CrTaN2 [#194] by r2SCAN meta-GGA → volume 9.9 Å³ per atom
rhombohedral BiAlO3 [#161], gap: HSE06, wavelength: 589, thickness: 500 by r2SCAN+D4 with independent particles and HSE06's gap → ion-clamped dielectric constant within the independent-particle approximation (IPA) 5.28
Sr2BrCl3 [#224] by DD-r2SCANH with spin-orbit coupling → computed E_gap 7.81 eV
TiTaC2 [R-3m] by r2SCAN meta-GGA → mass per unit volume 9.86 g/cc, cohesion energy 7.86 eV per atom, density of states at the Fermi level 0.28 per eV per atom
Sc5Ga3 [P63/mcm] by r2SCAN meta-GGA → magnetization M 0.00 Bohr magnetons per atom
RbK2AuSi4 [#59] by HSE06 hybrid DFT → computed E_gap 1.32 eV
BeGa3AsTe4 [#1] by r2SCAN meta-GGA → E_form -0.43 eV per atom
RhPS [Pca21] by r2SCAN meta-GGA → magnetization M 0.00 Bohr magnetons per atom